DFT results

| Crystal | Case | Method | Remark | Result |
|---|---|---|---|---|
| tetragonal CuBSe2(110) covered by hexagonal BaAg5(10-10) | - | r2SCAN+rVV10 | this method failed a lab check: work of separation | separation work 1.05 J/m² |
| orthorhombic PdS2(001) covered by hexagonal BaAg5(10-10) | - | r2SCAN+rVV10 | - | shortest interatomic distance across the interface 2.40 Å; interface dipole -1.99 eV |
| cubic NiAl(111) covered by rhombohedral Al2O3(0001), which rearranged | - | r2SCAN+rVV10 | an idealized interface; this method failed its lab check | relaxed-ion A/C of the interface -2.5 m²/F; ΔEOT (relaxed ions) -0.9 Å |
| orthorhombic Sr2Nb2O7(010)/tetragonal ZnGa2Te4(100) heterostructure | - | r2SCAN+rVV10 with HSE06 band edges | - | valence band offset (Sr2Nb2O7 relative to ZnGa2Te4) -1.87 eV; conduction band offset (Sr2Nb2O7 relative to ZnGa2Te4) 0.64 eV |
| Be_Al or Be_Ga at the Al0.5Ga0.5As/GaAs(001) interface | impurity sheet density 1.56×10¹⁴ cm⁻² | DFT (r2SCAN) | - | energy for Ga-site substitution in the GaAs interior with respect to the main interfacial site -0.03 eV; energy on the Ga site in the eighth atomic layer of GaAs relative to the main interface site -0.03 eV; energy of the Ga-site substitutional defect in the fourth atomic layer on the GaAs side, relative to the primary interface site 0.00 eV; energy at the Ga site in the second atomic layer of GaAs relative to the main interface site 0.04 eV; energy on the Ga site in the first atomic layer of Al0.5Ga0.5As relative to the main interface site 0.08 eV; energy on the Al site in the first atomic layer of Al0.5Ga0.5As relative to the main interface site 0.06 eV |
| Th3P4-type Th3Sb4(110) covered by orthorhombic PdSi(111) | - | r2SCAN+rVV10 | this method failed a lab check: work of separation | separation work 1.90 J/m² |
| P4/nmm BaHBr(001) on Fm-3m CaTe(100) | - | r2SCAN+rVV10 | - | separation work 0.68 J/m²; shortest interatomic distance across the interface 2.90 Å; interface dipole 0.12 eV |
| W5Si3 on Ge(110) | - | r2SCAN with HSE06 band edges | - | n-type Schottky barrier height 0.60 eV; p-type Schottky barrier height 0.06 eV |
| 3C-SiC covered by amorphous SiN0.8O0.8 | - | DFT (r2SCAN) | a learned potential made the glass; this method failed its lab check | density of the insulating layer 2.489 g/cm3; optical permittivity of the dielectric 2.884 |
| CoAl(110) on ThO2(110) | - | r2SCAN+rVV10 | - | interfacial spacing d 2.45 Å |
| P-6m2 WC(10-10) on Pm-3m TlBr(110) | - | r2SCAN+rVV10 | this method failed a lab check: work of separation | separation work 0.48 J/m² |
| cubic CdTe(110)/orthorhombic CaTiO3(001) heterostructure | - | r2SCAN+rVV10 with HSE06 band edges | - | valence band offset (CdTe relative to CaTiO3) 2.65 eV; conduction band offset (CdTe relative to CaTiO3) 0.02 eV |